Simulation summary

| formula | space group | system | theory | lattice thermal conductivity along c at 600 K by the Boltzmann equation in r2SCAN+U [W/(m K)] |
|---|---|---|---|---|
| BaUO4 | Pbcm | temperature: 600 | r²SCAN+U | 1.85 |